{"formula": "SrCd(OH)2Cl2", "sg": "P3m1", "xc": "r2SCAN+rVV10", "cell volume per atom [Å^3/atom]": 16.2}
{"formula": "C6H4ClOTl", "sg": "I-4", "xc": "r2SCAN+rVV10", "cell volume per atom [Å^3/atom]": 13.2}
{"formula": "Zr6RuSb2", "sg": "P-62m", "xc": "r²SCAN", "cell volume per atom [Å^3/atom]": 21.8}
{"formula": "Ba2Pt4CuGe3", "sg": "P-4m2", "xc": "r²SCAN", "cell volume per atom [Å^3/atom]": 20.6}
{"formula": "ordered BaSe0.5S0.5", "sg": "I41/amd", "xc": "r2SCAN+rVV10", "cell volume per atom [Å^3/atom]": 34.4}
{"formula": "LaYRh2", "sg": "P4/mmm", "xc": "r²SCAN", "cell volume per atom [Å^3/atom]": 21.4}
{"formula": "CaBe2Ge2-type PrNi2As2", "xc": "r²SCAN", "cell volume per atom [Å^3/atom]": 16.7}
{"formula": "Fr2NaLuCl6", "sg": "Fm-3m", "xc": "r2SCAN+rVV10", "cell volume per atom [Å^3/atom]": 29.9}
{"formula": "Ba2AuZn", "sg": "P4/mmm", "xc": "r²SCAN", "cell volume per atom [Å^3/atom]": 32.8}
{"formula": "Ba6PtP", "sg": "C2/m", "xc": "r2SCAN+rVV10", "cell volume per atom [Å^3/atom]": 51.7}
{"formula": "Ti2NbMn2", "sg": "Cmcm", "xc": "r²SCAN", "cell volume per atom [Å^3/atom]": 14.3}
{"formula": "Ag2AuZn", "sg": "I4/mmm", "xc": "r²SCAN", "cell volume per atom [Å^3/atom]": 16.4}
{"formula": "Ba2BeNpS5", "sg": "Cmc21", "xc": "r2SCAN+rVV10", "cell volume per atom [Å^3/atom]": 25.4}
{"formula": "CaAg3Te3", "sg": "R-3", "xc": "r2SCAN+rVV10", "cell volume per atom [Å^3/atom]": 27.4}
{"formula": "AgFe2Cl6", "sg": "C2", "xc": "r2SCAN+U+rVV10", "cell volume per atom [Å^3/atom]": 25.1}
{"formula": "WCr4Ru", "sg": "F-43m", "xc": "r²SCAN", "cell volume per atom [Å^3/atom]": 12.5}